Ca4Pt7Ge6 (space group Im-3m, No. 229)
functional: a learned potential, quasi-harmonic to first order, on a structure that the potential relaxed and DFT didn't
thermal expansion coefficient along the c axis at 300 K from a machine-learned potential: 12.1 10⁻⁶/K

monoclinic Na3ScF6
functional: r²SCAN+rVV10
formation energy from the elements: -3.55 eV/atom

Mg4Nb2O9 (space group P-3c1)
functional: DFT (r2SCAN)
net spin moment: 0.00 μB/atom

AgC2O2 (space group C2/m, No. 12)
functional: DFT (r2SCAN)
formation energy from the elements: -0.39 eV/atom

CdBeSi2O6 (space group C222, No. 21)
functional: DFT (r2SCAN)
volume: 12.7 A^3/atom

LiMgIn (space group P63/mmc, No. 194), wavelength: 800, thickness: 10
functional: PBEsol, for the best-conducting or the mean polarisation
lowest plasmon energy for the most conductive or the average polarisation: 10.95 eV

BaSrNCl (space group P21/m)
functional: r²SCAN+rVV10
volume: 24.9 A^3/atom

MgMnI6 (space group R3, No. 146)
functional: r²SCAN+rVV10
net spin moment: 0.38 μB/atom